Simulation summary

We ran PBE on HfTiSe2Te2 (P2/m) (remark: doubtful: it includes the strain energy of another functional's geometry) and found that its formation enthalpy is -1.0 eV/atom.

When Ge$_3$Si (R3m) is calculated with r²SCAN, the formation enthalpy is 0.0 eV/atom.

We ran r2SCAN+D4 on AlInGa2Zn2O8 (C2/m) and found that its formation enthalpy is -2.2 eV/atom.

We ran PBE on AlTaO4 (Cmc21) and found that its formation enthalpy is -2.7 eV/atom.

When NiCuSb2 (P-3m1) is calculated with r²SCAN, the formation enthalpy is -0.1 eV/atom.

We ran MACE-MPA-0 (machine-learned potential) on Al$_3$IrPt (P3m1) and found that its formation enthalpy is -0.9 eV/atom.

When CoMoNiSi$_6$ (I4mm) is calculated with MACE-MPA-0 (machine-learned potential), the formation enthalpy is -0.3 eV/atom.

We ran PBEsol on GeHfO$_8$SiSn (I-4m2) and found that its formation enthalpy is -2.3 eV/atom.

When Li4Fe4PAs3 (Amm2) is calculated with SevenNet-l3i5 (machine-learned potential), the formation enthalpy is -0.5 eV/atom.

When Y4Ti3SnO14 (R-3m) is calculated with LDA (remark: doubtful: it includes the strain energy of another functional's geometry), the formation enthalpy is -3.6 eV/atom.

When CGe$_2$Si$_2$Sn (P3m1) is calculated with PET-MAD-S 1.6 (machine-learned potential), the formation enthalpy is 0.2 eV/atom.

When Ge$_2$NiPd (Pmn2$_1$) is calculated with PBE, the formation enthalpy is -0.3 eV/atom.